When hexagonal C8 La1 [No. 191] is calculated with HSE12, the computed band-gap energy is 0.00 eV.

When rock-salt PbTe is calculated with optB88-vdW, the computed maximum gap around the Fermi energy is 0.820 eV and the computed HOMO-LUMO gap is 0.820 eV. In experiments on it, the band gap is 0.31 eV (direct).

When a (101)-oriented tetragonal Ga1 Mg4 Sn5 surface [No. 123] (9.9 Å thick film) is calculated with MS-B86bl, the work function Φ is 3.66 eV.

When hexagonal H3 N1 O6 Sr2 [No. 189] is calculated with sX-LDA, the computed maximum gap around the Fermi energy is 4.925 eV and the computed HOMO-LUMO gap is 4.925 eV.

When cubic La4 Mg1 Ru1 [No. 216] is calculated with PET-OMat-S (machine-learned potential), the formation enthalpy is -0.21 eV atom⁻¹.

We ran DFT-r2SCAN on the (10-10) surface of CoSn [P63/mmc] (6.7 Å film) and found that its average nearest-neighbor distance is 2.462 Å, its distance between the top and bottom atomic planes of the slab is 4.984 Å and its minimum distance between any two atoms is 2.380 Å.

When NbFe4B2 [Cmmm] is calculated with MACE-MPA-0 (machine-learned potential) (remark: doubtful: it relaxed to a cell whose proportions differ from the given one's by over 8%), the VRH shear modulus G is 114.6 GPa, the E_VRH is 280.5 GPa, the isotropic Poisson ratio (VRH) is 0.224, the polycrystalline P-wave velocity is 6.416 km s⁻¹, the transverse sound velocity vt of the polycrystalline aggregate is 3.825 km s⁻¹ and the Debye temperature ΘD from the average sound velocity is 580.5 K.

When a (010)-oriented monoclinic N2 Ra1 surface [No. 15] (4.5 Å thick film) is calculated with DFT-HSE06 (remark: doubtful: it includes the strain energy of another functional's geometry), the surface formation energy is 0.60 J m⁻².

When a (010)-oriented orthorhombic Al1 Co2 Zr2 surface [No. 71] (10.4 Å thick film) is calculated with HISS (remark: doubtful: it includes the strain energy of another functional's geometry), the surface formation energy is 2.22 J m⁻².

We ran DFT-PBEsol on a (010)-oriented monoclinic Al5 Ti1 surface [No. 12] (17.1 Å thick film) and found that its surface formation energy is 1.00 J m⁻².

When a sheet of In2S3 [Pbam] (1 layer) is calculated with r2SCAN+D3(BJ)-ATM, the directionally averaged hole effective mass (harmonic mean) is 0.670 m0.

We ran SevenNet-l3i5 (machine-learned potential) on triclinic Ag1 Al1 Cu2 Ni12 [No. 2] and found that its formation enthalpy is -0.03 eV atom⁻¹.

When monoclinic Sb2 Sc3 Te1 [No. 12] is calculated with DFT-r2SCAN, the electronic density of states near the Fermi level (within about 0.4 eV) is 0.410 states/eV per atom.

When a (010)-oriented monoclinic Al4 Cu5 Ni1 surface [No. 8] (6.1 Å thick film) is calculated with WC (remark: doubtful), the electronic density of states near the Fermi level (within about 0.2 eV) is 0.504 states/eV per atom.

When orthorhombic C1 Hf1 Ti2 [No. 65] is calculated with DFT-HSE06 (remark: doubtful: it includes the strain energy of another functional's geometry), the formation enthalpy is -0.52 eV atom⁻¹.

We ran DFT-PBEsol on substitutional Gd on the Bi site in tetragonal Bi2 O2 Te1 [No. 139] (on 1 of 10 sublattice sites) and found that its substitution energy is -5.05 eV.